Calculated properties

Q: What does DFT-r2SCAN give for Ca2Ni4As3P in P-4m2 (remark: metallic, and in good metals electrons carry most of the heat)?
A: The bulk over shear modulus is 2.67, the longitudinal sound speed is 5.29 km/s, the transverse sound speed is 2.64 km/s, the mean sound speed is 2.96 km/s, the Debye temperature is 352 K and the minimum lattice thermal conductivity is 0.94 W/(m K).

Q: What does DFT-r2SCAN give for Sc3PdSi3 in C2/m (remark: metallic, and in good metals electrons carry most of the heat)?
A: The bulk over shear modulus is 1.64, the longitudinal sound speed is 6.95 km/s, the transverse sound speed is 4.03 km/s, the mean sound speed is 4.48 km/s, the Debye temperature is 513 K and the minimum lattice thermal conductivity is 1.2 W/(m K).

Task: estimate the DFT-r2SCAN result for Zn2RhO4 in P4122.
Answer: bulk over shear modulus 3.01, longitudinal sound speed 6.28 km/s, transverse sound speed 3.01 km/s, mean sound speed 3.39 km/s, Debye temperature 455 K and minimum lattice thermal conductivity 1.4 W/(m K)

Q: What does DFT-r2SCAN give for EuRh2As2 in I4/mmm (remark: metallic, and in good metals electrons carry most of the heat)?
A: The bulk over shear modulus is 2.88, the longitudinal sound speed is 3.76 km/s, the transverse sound speed is 1.83 km/s, the mean sound speed is 2.06 km/s, the Debye temperature is 229 K and the minimum lattice thermal conductivity is 0.58 W/(m K).